Simulation summary

adsorbate-free Co (0001) facet, surface Co atom (bonded to 9 Co, and to C of the adsorbate; 0.1 Å above the adsorbate-free surface's top heavy atom; one of 3 alike) beside intact adsorbed benzene, coverage 1.19 per nm²
functional: RPBE ΔSCF on r2SCAN+rVV10 geometries
remark: its lab check passed, but had no case like this; about the mean of a spin-split line
Co 2p3/2 relative binding energy (substrate line set to zero): -0.11 eV

adsorbate-free CoSi2(111) cut to expose an intact Si-Co-Si sandwich layer, surface Co atom (bonded to 7 Si, and to Si of the adsorbate; 0.5 Å below the adsorbate-free surface's top heavy atom) beside reacted SiH2I2 (split into SiH2 (on Co and Si) and 2 × I (on Co and Si)), coverage 0.91 per nm²
functional: RPBE ΔSCF on r2SCAN+rVV10 geometries
remark: its lab check passed, but had no case like this; other products may be lower
Co 2p3/2 relative binding energy (substrate line set to zero): 0.00 eV